First-principles data

Calculations on NaCl-type TlBr (+2.4% axial strain along [001] at fixed cross-section) with GGA-PBE yield an energy relative to the unstrained cell of 2.105 meV/atom and a uniaxial stress, positive in tension of 0.686 GPa.
Calculations on Mg1 O1 S1 (R3m, rhombohedral) (+1.6% biaxial strain in (0001), no Poisson relaxation) with optB86b-vdW yield an energy relative to the unstrained cell of 3.500 meV/atom and a mean in-plane stress, positive in tension of 2.533 GPa.
With PET-OMat-S+D3(BJ) (machine-learned potential), we obtain for In1 Sb1 Se1 Te2 (R3m, rhombohedral) (under uniaxial strain of +1.5% in the [11̄00] direction) an energy relative to the unstrained cell of 0.845 meV/atom and a uniaxial stress, positive in tension of 0.656 GPa.
With GGA-PBE, we obtain for an ultrathin sheet of Hf1 S1 Se1 (both in-plane lattice constants changed by +2.4%) an energy relative to the unstrained cell of 12.20 meV/atom and a mean in-plane stress, positive in tension of 1.962 N/m.
With PET-MAD-S 1.6+D3(BJ) (machine-learned potential), we obtain for Al1 Ga1 In2 N4 (Cm, monoclinic) (+2.25% shear, axes [010] and [100]) an energy relative to the unstrained cell of 1.601 meV/atom and a shear stress of 1.724 GPa.
Calculations on Ba1 O6 Sr1 Ti2 (P4mm, tetragonal) (under uniaxial strain of +2.4% in the [100] direction) with RPBE yield an energy relative to the unstrained cell of 4.045 meV/atom and a uniaxial stress, positive in tension of 4.075 GPa.
Calculations on In3GaP3As (Pmm2) (+2.4% biaxial strain in the (001) plane) with GGA-PBEsol yield an energy relative to the unstrained cell of 7.537 meV/atom and a mean in-plane stress, positive in tension of 2.074 GPa.
Calculations on C2 In2 Mn3 Re3 (P4mm, tetragonal) (-0.5% (110) biaxial strain) with SevenNet-l3i5 (machine-learned potential) (remark: not the ground state) yield an energy relative to the unstrained cell of 0.642 meV/atom and a mean in-plane stress, positive in tension of -1.519 GPa.
Calculations on HfWTe8 (P422) (-0.75% biaxial strain in the (001) plane) with MACE-MPA-0 (machine-learned potential) yield an energy relative to the unstrained cell of 1.051 meV/atom and a mean in-plane stress, positive in tension of -0.759 GPa.
Calculations on Al1 Ga1 P2 (P4̄m2, tetragonal) (+0.5% (001) biaxial strain) with SevenNet-l3i5 (machine-learned potential) yield an energy relative to the unstrained cell of 0.347 meV/atom and a mean in-plane stress, positive in tension of 0.531 GPa.
With r²SCAN, we obtain for TaNbAs2 (Imm2) (-0.5% biaxial strain in the (001) plane) an energy relative to the unstrained cell of 0.921 meV/atom and a mean in-plane stress, positive in tension of -1.675 GPa.
Calculations on μ-Mo₆Co₇ (+1.6% biaxial strain in (0001), no Poisson relaxation) with SevenNet-l3i5 (machine-learned potential) yield an energy relative to the unstrained cell of 12.27 meV/atom and a mean in-plane stress, positive in tension of 9.354 GPa.
Calculations on cubic BaSnO₃ (-1% (111) biaxial strain) with PET-OMAD-S (machine-learned potential) yield an energy relative to the unstrained cell of 2.704 meV/atom and a mean in-plane stress, positive in tension of -3.129 GPa.
With SevenNet-l3i5 (machine-learned potential), we obtain for Cr1 Mn1 Nb2 P2 (Pmn2₁, orthorhombic) (+1.5% shear, axes [100] and [010]) an energy relative to the unstrained cell of 1.207 meV/atom and a shear stress of 1.880 GPa.
With PET-MAD-S 1.6+D3(BJ) (machine-learned potential), we obtain for S2 Se1 Zn3 (C222, orthorhombic) (under uniaxial strain of +1.2% in the [010] direction) an energy relative to the unstrained cell of 0.835 meV/atom and a uniaxial stress, positive in tension of 1.215 GPa.
Calculations on Ga1 In1 N2 (Cm, monoclinic) (+3% axial strain along [100] at fixed cross-section) with PET-OMat-S (machine-learned potential) yield an energy relative to the unstrained cell of 9.085 meV/atom and a uniaxial stress, positive in tension of 6.852 GPa.
Calculations on In2 S6 Zn3 (P3m1, trigonal) (+1.2% (0001) biaxial strain) with PBE+D3(BJ) yield an energy relative to the unstrained cell of 2.167 meV/atom and a mean in-plane stress, positive in tension of 1.325 GPa.
Calculations on Hf3 O8 Zr1 (Amm2, orthorhombic) (-0.75% (010) biaxial strain) with GGA-PBEsol yield an energy relative to the unstrained cell of 1.383 meV/atom and a mean in-plane stress, positive in tension of -2.420 GPa.
With EAM (force field), we obtain for Au3 Ni5 (I4/mmm, tetragonal) (-3% (110) biaxial strain) an energy relative to the unstrained cell of 11.27 meV/atom and a mean in-plane stress, positive in tension of -4.984 GPa.
With CHGNet 0.3.0 (machine-learned potential), we obtain for Ti4C3N (R-3m) (+1.2% biaxial strain in the (0001) plane) an energy relative to the unstrained cell of 3.254 meV/atom and a mean in-plane stress, positive in tension of 4.168 GPa.
Calculations on FePtNi2 (Pmma) (+3% biaxial strain in the (100) plane) with EAM (force field) yield an energy relative to the unstrained cell of 17.10 meV/atom and a mean in-plane stress, positive in tension of 7.605 GPa.
With HSE, we obtain for Al2AsP (P-4m2) (-1.5% uniaxial strain along [110], other dimensions held) (remark: doubtful: it includes the strain energy of another functional's geometry) an energy relative to the unstrained cell of 0.712 meV/atom.
With PBE+D3(BJ), we obtain for Ga2 In2 S1 Se3 (P3m1, trigonal) (-2% (0001) biaxial strain) an energy relative to the unstrained cell of 6.656 meV/atom and a mean in-plane stress, positive in tension of -2.017 GPa.
With SevenNet-l3i5 (machine-learned potential), we obtain for FeCoPdAu (Pmmm) (+3% shear strain between [001] and [100]) an energy relative to the unstrained cell of 3.502 meV/atom and a shear stress of 2.636 GPa.